Computed values

pyrite-type GeN2 (Pa-3, cubic), S atom occupying a Ge lattice site (S_Ge), on 1 of 8 sublattice sites by HSE06 (remark: doubtful: it includes the strain energy of another functional's geometry) => substitution energy 5.30 eV
tetragonal SnAgY2 (P4/mmm, tetragonal), Cu atom occupying an Ag lattice site (Cu_Ag), on 1 of 8 sublattice sites by PET-OMat-S (machine-learned potential) => substitution energy 0.42 eV
orthorhombic Na2PSe3 (Cmce, orthorhombic), S atom occupying a P lattice site (S_P), on 1 of 4 sublattice sites by WC (remark: doubtful: it includes the strain energy of another functional's geometry) => substitution energy 1.98 eV
Y3ZrAs4 (Cmmm), P substituting for As (next to 4 Y and 2 Zr), 1 in 16 by r2SCAN => substitution energy -0.15 eV
monoclinic Ni2MnSc2 (C2/m, monoclinic), Pt atom occupying a Ni lattice site (Pt_Ni), on 1 of 12 sublattice sites by PET-OMat-S (machine-learned potential) => substitution energy -1.25 eV
wolframite indium orthotantalate (P2/c, monoclinic), Cu atom occupying a Ta lattice site (Cu_Ta), on 1 of 4 sublattice sites by r2SCAN => substitution energy 12.75 eV
triclinic MoLi4O5 (P-1, triclinic), H atom occupying an O lattice site (H_O) (site 2 of 5), on 1 of 20 sublattice sites by PBEsol => substitution energy 4.01 eV
orthorhombic ordered Hf0.25Zr0.75Bi (Pmmn, orthorhombic), Mg atom occupying a Bi lattice site (Mg_Bi) (site 1 of 3), on 1 of 16 sublattice sites by PET-OMat-S (machine-learned potential) => substitution energy 0.87 eV
orthorhombic InZn2PN4 (Pmn21, orthorhombic), Cd atom occupying an In lattice site (Cd_In), on 1 of 4 sublattice sites by r2SCAN+D3(BJ)-ATM (remark: doubtful: it includes the strain energy of another functional's geometry) => substitution energy 1.99 eV
tetragonal CoMoTi2 (P4/mmm, tetragonal), Ni atom occupying a Co lattice site (Ni_Co), on 1 of 8 sublattice sites by PBEsol => substitution energy -0.06 eV
rhombohedral TiBi2CaO6 (R3, rhombohedral), Sn atom occupying a Bi lattice site (Sn_Bi) (3-fold site), on 1 of 6 sublattice sites by PBEsol => substitution energy 0.46 eV
tetragonal Au2Nb3 (I4/mmm, tetragonal), Ca atom occupying an Au lattice site (Ca_Au), on 1 of 10 sublattice sites by r2SCAN => substitution energy 1.19 eV
tetragonal Sn2InAg (P4/mmm, tetragonal), Pb atom occupying an Ag lattice site (Pb_Ag), on 1 of 9 sublattice sites by PBEsol => substitution energy 0.34 eV
rhombohedral Cu3Ni3S8 (R-3m, rhombohedral), Li atom occupying a Cu lattice site (Li_Cu) (6-fold site), on 1 of 6 sublattice sites by optPBE-vdW (remark: doubtful: it includes the strain energy of another functional's geometry) => substitution energy -1.04 eV
rhombohedral potassium hexafluorobromate(V) (R-3m, rhombohedral), Na atom occupying a K lattice site (Na_K), on 1 of 8 sublattice sites by PBEsol => substitution energy 0.81 eV
Co3CuAl4 (P2/m), Ni substituting for Cu, 1 in 4 by PBEsol => substitution energy -0.53 eV